Simulation summary

Compound  Case  Functional  Remark  Result
SiO2/Si(001) stack  Si atom (bonded to 3 Si at 2.34 to 2.39 Å and 1 P at 2.35 Å; bonded to the added P; 2.4 Å into the Si from the interface) at P on Si's site with added H (charge +2; 2.7 Å into the Si from the interface) in a stack  r2SCAN ΔSCF on HSE06 geometries  atoms' shifts narrowly missed their lab check; one small model of the interface; the frozen core made Si's shifts 12% too large in test molecules  ΔBE(Si 2p) vs. the interior mean of defect-free Si 1.20 eV
Si4O5N2/Si(001) stack  Si atom (bonded to 1 F at 1.60 Å and 3 Si at 2.32 to 2.34 Å; bonded to the added F; 1.1 Å into the Si from the interface) at a Si dangling bond (backed by three Si, a model of the Pb1 centre) with added F (charge 0; 0.4 Å into the Si from the interface) in a stack  PBEsol ΔSCF on HSE06 geometries  atoms' shifts narrowly missed their lab check; one small model of the interface; the frozen core made Si's shifts 12% too large in test molecules  ΔBE(Si 2p) vs. the interior mean of defect-free Si 0.86 eV; initial-state term of the Si 2p XPS chemical shift, measured from the mean peak position within the Si layer of the defect-free model 0.40 eV; ΔBE(Si 2p), final-state term, w.r.t. mean line inside defect-free Si 0.46 eV
SiO2/4H-SiC stack with (0001) and (000-1) interfaces  Si atom (bonded to 4 C at 1.74 to 1.90 Å; 2.8 Å from the defect's centre; 3.7 Å into the 4H-SiC from the interface at the Si face (0001) of 4H-SiC) at a Si vacancy (charge +1; spin moment 1 μB; 5.8 Å into the 4H-SiC from the interface at the Si face (0001) of 4H-SiC) in a stack  PBEsol ΔSCF on HSE06 geometries  atoms' shifts narrowly missed their lab check; one small model of the interface; the mean of any spin-split line; atoms move off their sites; the frozen core made Si's shifts 12% too large in test molecules  Si 2p core-level shift relative to the same atom in the defect-free structure 0.48 eV